| crystal | space group | system | theory | remark | ħω_eff, charge state q = 0, along the 0/-1 configuration coordinate [meV] | Franck–Condon energy EFC in final charge state -1, from the ground-state geometry of initial charge state 0 [eV] | Huang-Rhys parameter for charge state -1, from the relaxed geometry of charge state 0 | ħω_eff, charge state q = -1, along the 0/-1 configuration coordinate [meV] | 0 K emission peak width (FWHM) for capture of a CBM electron by the 0 charge state [eV] |
|---|---|---|---|---|---|---|---|---|---|
| monoclinic HfO2 | P21/c | Cu on Hf's site, net spin 1 μB at charge 0 and 2 μB at charge -1, in a metastable form at charge 0 | DFT (r2SCAN) | the same atoms are lower as another defect; may be a broken-symmetry spin state; the spin is unsure; such values missed their lab check | 21 | 0.83 | 21 | 31 | 0.51 |